Simulation summary

scheelite VLuO<sub>4</sub> | GW (G₀W₀@r2SCAN) | theoretical band gap 4.53 eV; vs experiment: VLuO4 (I41/amd): band gap = 3.8 eV (single crystal)
SnHf<sub>2</sub>O<sub>6</sub> (space group Pnnm, #58) | DFT (r2SCAN) | density 8.49 g/cm³ | energy above competing phases 30 meV/atom | cohesive energy 6.80 eV/atom
YCaCsF<sub>6</sub> (space group F-43m, #216) | DFT (r2SCAN) | density 3.54 g/cm³ | energy above competing phases 67 meV/atom | cohesive energy 5.37 eV/atom
Rh<sub>3</sub>Er<sub>2</sub>Ge (space group R-3m, #166) | DFT (r2SCAN) | density 11.47 g/cm³ | states at Fermi level 0.53 per eV per atom
pyrite-type PbO2 (space group Pa-3) | DFT (PBE) | formation energy -0.74 eV/atom; vs experiment: PbO2 (tetragonal, P42/mnm): formation enthalpy = -277 kJ/mol, or -0.957 eV/atom
MnZnF<sub>4</sub> (space group I4<sub>1</sub>md, #109) | r2SCAN+U+rVV10 | theoretical band gap 2.88 eV
half-Heusler LiMgBi (space group F-43m) | hybrid DFT (HSE06) | theoretical least direct gap 0.69 eV; vs experiment: band gap = 0.4 eV (antifluorite type)
KBa2SnS4Cl (space group I4/mcm) | DFT (PBE) | density 3.63 g/cm³ | energy above competing phases 20 meV/atom | cohesive energy 3.94 eV/atom; vs experiment: KBa2SnS4Cl (phase not stated): density = 3.924 g/cm³ (calculated from X-ray cell)
WCsBr<sub>6</sub> (space group R-3, #148) | r2SCAN+rVV10 | net magnetic moment 0.00 μB/atom
Ga<sub>3</sub>Ni<sub>4</sub>Nb (space group P4/mmm, #123) | DFT (PBE) | density 8.55 g/cm³ | cohesive energy 4.56 eV/atom | states at Fermi level 0.55 per eV per atom
VTi<sub>2</sub>CrO<sub>8</sub> (space group C2, #5) | DFT (r2SCAN) | density 4.07 g/cm³ | energy above competing phases 61 meV/atom | cohesive energy 6.21 eV/atom
Ni<sub>4</sub>CdO<sub>8</sub> (space group R-3m, #166) | r2SCAN+U | formation energy -0.92 eV/atom